Calculated properties

Crystal & System & Functional & Remark & Result \\
\hline
amorphous SiO2 with 4.1 OH per nm² & tris(acetylacetonato)iridium adsorbed on a full inhibitor layer of (dimethylamino)trimethylsilane (bound by SiMe3(NMe2) + H* → SiC3H9* + C2H7N; 2.8 per nm²), less one molecule per cell,, 1.45 nm² cell & transition-state theory on rev-vdW-DF2//r2SCAN+rVV10 & not checked against measurements; one patch of a glass that a learned potential made; the slab has a lower form; with estimated vibrations & log10 k$_{des}$ (k$_{des}$ in s⁻¹) for desorption of the intact molecule at 150 °C 12.0 \\
amorphous multicomponent oxide with In, Ga and Zn cations in a mole ratio of 4:2:3 & Zn atom (neighbours O at 1.87, 1.93, 2.01 and 2.03 Å; nearest metal Zn at 2.97 Å; 4.43 Å from the defect) at an O vacancy (charge +1; the missing O was bonded to 1 In, 1 Ga and 1 Zn; nearest metals Ga at 1.7 Å, In at 2.3 Å, Zn at 2.4 Å, In at 2.9 Å and Zn at 3.2 Å) & LAK on r2SCAN geometries & not checked against measurements; a learned potential made the glass; it may ionize in a larger cell; the isotropic part lacks core polarization; this form is never the stable one in HSE06 & isotropic part of the ⁶⁷Zn hyperfine interaction 10.8 MHz; principal ⁶⁷Zn hyperfine coupling constant of smallest magnitude 10.0 MHz; zinc-67 principal hyperfine parameter A of intermediate magnitude 10.1 MHz; largest-magnitude principal value of the ⁶⁷Zn hyperfine tensor 12.2 MHz \\
arsenic-substituted AlN in the wurtzite structure at an anion-site concentration of 4.17% & relaxed lattice, Al$_{48}$N$_{46}$As$_{2}$ simulation cell & r²SCAN & not checked against measurements & a-axis lattice constant 3.144 Å; unit-cell dimension along the c axis 5.033 Å \\
bare Ru(0001) surface & band of the Mo-Cl stretch of Cl bonded to Mo and Ru (mixed with the Ru-Cl stretch of Cl bonded to Mo and Ru; one mode per cell) at the reacting site after the step MoO2Cl2 → MoOCl2* + O*, 1.0 nm² surface cell & PBEsol & not checked against measurements; the product may have lower forms & IR intensity per cell from the dynamic dipole normal to the surface 1.9 km/mol \\
rearranged form of fluorinated wurtzite ZnO(10-10), with F, after adsorbing 6.0 HF per nm² & removal of one surface atom as ZnF2(g), 1.34 nm² cell & HSE06//r2SCAN+rVV10 & not checked against measurements; a rebuilt layer, which a real surface needn't reach; an upper bound & removal energy of the most easily removed site found, with surface species providing any ligands 2.77 eV \\
gaseous GeF3Br & name: bromotrifluorogermane & ωB97X-D3(BJ) & - & Hirshfeld partial charge on germanium 0.63 e; Hirshfeld atomic charge of each F -0.20 e; Hirshfeld partial charge on bromine -0.02 e \\
clean RuAl(110) & surface Ru atom (bonded to 6 Al and 4 Ru, and to Sn of the adsorbate; level with the adsorbate-free surface's top heavy atom) beside intact adsorbed SnCl4, adsorbed at a surface density of 1.00 × 10¹⁴ per cm² & r2SCAN ΔSCF on r2SCAN+rVV10 geometries & its lab check passed, but had no case like this; partly dissociated, with a bond stretched by over 18%; at best metastable, as a reacted form is lower & ruthenium 3d5/2 core-electron binding energy shift (ΔCEBE) from the same level in the substrate 0.09 eV; initial-state contribution to the substrate-referenced ruthenium 3d5/2 binding-energy shift 0.00 eV; final-state (screening) contribution to the Ru 3d5/2 binding energy shift from the substrate line 0.09 eV \\
am-InGaZnO$_{4}$ & O atom (bonded to 1 In, 1 Ga and 1 Zn at 1.82 to 2.17 Å), pristine, quenched model 3 & LAK on r2SCAN geometries & such values missed their lab check; a learned potential made the glass & ¹⁷O quadrupolar coupling constant C_Q 4.22 MHz \\